DFT results

* Mg3MoN4 in Pmn21, (120) facet: r2SCAN+rVV10 γ_surf 1.49 J/m2
* Cu2VO3(PO4) in Cc, (021) facet: r2SCAN+U+rVV10 γ_surf 0.87 J/m2
* LaPm2Si4 in Immm, (112) facet: r²SCAN γ_surf 1.00 J/m2
* Zr4Sn2CN in Pmma, (100) facet: r²SCAN γ_surf 1.85 J/m2
* MgPd6Sn in P4/mmm, (201) facet: r²SCAN γ_surf 1.27 J/m2
* Y3ReC3 in Cmcm, (111) facet: r2SCAN+rVV10 γ_surf 1.94 J/m2
* ordered Mg0.75Cd0.25Se in P-43m, (110) facet: r²SCAN γ_surf 0.50 J/m2
* Na2B2Se7 in C2/c, (11-1) facet: r²SCAN γ_surf 0.11 J/m2